DFT results

Q: What does DFT-HSE06 give for rhombohedral K9Ba9Sb8Te in R3m (near configuration) (remark: doubtful: it includes the strain energy of another functional's geometry)?
A: The E_int of the pair (< 0 for attraction) is 0.050 eV.

Task: estimate the r2SCAN+D3(BJ) result for monoclinic Se18S8I in C2 (middle impurity pair).
Answer: E_int of the pair (< 0 for attraction) -0.316 eV

Q: What does MACE-MPA-0 (machine-learned potential) give for monoclinic ordered Ca2Pt4Al2.5Ga0.5Si in C2 (near configuration)?
A: The E_int of the pair (< 0 for attraction) is -0.001 eV.

Q: What does DFT-PBEsol give for triclinic In2Ta2CO7 in P1 (two solute atoms far from each other) (remark: doubtful: the reference from which the result counts may be unsound)?
A: The E_int of the pair (< 0 for attraction) is -1.459 eV.